Calculated properties

α-cristobalite SiO2(101) with surface densities of 2.4 × 10^14 cm⁻² OSiMe3 and 2.4 × 10^14 cm⁻² OH, etch step (*O)Si(CH3)3 + HF(g) + MeOH(g) → (*O)SiF(CH3)2 + CH3OH(g) + CH4(g) (HF replacing CH3, with MeOH as the proton's relay), 1.63 nm² slab cell / ωB97M-V//r2SCAN+rVV10 with a CCSD(T) cluster correction (remark: r2SCAN+rVV10 missed its lab check on barriers) / intrinsic barrier from the adsorbed state: 2.43 eV / saddle-point energy relative to the separated reactants: 1.22 eV / E_a,rev (from the adsorbed products): 3.93 eV
H-terminated Ge(111) (one H per surface Ge atom), etch step (*Ge)GeBr3 + HCl(g) → *GeH + GeBr3Cl(g) (HCl breaking the last Ge-Ge back bond), A_cell = 1.25 nm² / r2SCAN+rVV10 (remark: this method missed its lab check on barriers; a barrierless path may exist) / ΔE‡ relative to the adsorbed reactants: 2.30 eV / saddle-point energy relative to the separated-reactant asymptote: 2.05 eV / reverse barrier height measured from the adsorbed product state: 1.96 eV / overall energy barrier (largest increase from any state to a subsequent one, including desorption): 2.30 eV